Computed values

| Compound | Space group | Method | Result |
|---|---|---|---|
| F12Ga3K2Li | #166 | r2SCAN + spin-orbit coupling | spin-splitting energy ΔE (VB) 0.00 meV; k-linear spin-splitting coefficient of the valence band 0.00 eV Å; spin splitting Δ_CB 0.00 meV; spin-splitting parameter α of the conduction band 0.00 eV Å |
| AgF6MgSc | #163 | r2SCAN + spin-orbit coupling | spin-splitting energy ΔE (VB) 0.00 meV; k-linear spin-splitting coefficient of the valence band 0.00 eV Å; spin splitting Δ_CB 0.00 meV; spin-splitting parameter α of the conduction band 0.00 eV Å |
| LiNaPRb | #160 | r2SCAN + spin-orbit coupling | spin-splitting energy ΔE (VB) 0.00 meV; spin splitting Δ_CB 0.00 meV |
| AlO4Ta | #88 | r2SCAN + spin-orbit coupling | spin-splitting energy ΔE (VB) 0.00 meV; k-linear spin-splitting coefficient of the valence band 0.00 eV Å; spin splitting Δ_CB 0.00 meV; spin-splitting parameter α of the conduction band 0.00 eV Å |